First-principles data

Task: estimate the DFT (r2SCAN) result for Cs3GeF7 (P4/mbm).
Answer: enthalpy of formation -2.99 eV atom⁻¹

Q: What does DFT (r2SCAN) give for Sc3GaS (Pnma)?
A: The enthalpy of formation is -1.16 eV atom⁻¹.

Q: What does r2SCAN+rVV10 give for NaCa2ScBr8 (P2/m)?
A: The enthalpy of formation is -2.07 eV atom⁻¹.

Q: What does DFT (r2SCAN) give for K4Pb9 (P21/m)?
A: The enthalpy of formation is -0.27 eV atom⁻¹.

Q: What does r2SCAN+rVV10 give for ordered Cs0.25Rb0.75Br (Cmmm)?
A: The enthalpy of formation is -1.99 eV atom⁻¹.

Q: What does DFT (r2SCAN) give for Zr5BiAs2 (I4/mcm)?
A: The enthalpy of formation is -0.94 eV atom⁻¹.

Task: estimate the DFT (r2SCAN) result for TiNb2Mo (Fm-3m).
Answer: enthalpy of formation -0.02 eV atom⁻¹

Q: What does DFT (r2SCAN) give for Zr3Ni2Ga4 (C2/m)?
A: The enthalpy of formation is -0.63 eV atom⁻¹.

Task: estimate the DFT (r2SCAN) result for Sr6Pd2In (Immm).
Answer: enthalpy of formation -0.43 eV atom⁻¹

Task: estimate the DFT (r2SCAN) result for TaNi9Ge2 (P4/mmm).
Answer: enthalpy of formation -0.28 eV atom⁻¹

Q: What does DFT (r2SCAN) give for Ba2Cr5S10 (P-1)?
A: The enthalpy of formation is -1.35 eV atom⁻¹.

Q: What does DFT (r2SCAN) give for HoNiAl2 (Cmcm)?
A: The enthalpy of formation is -0.69 eV atom⁻¹.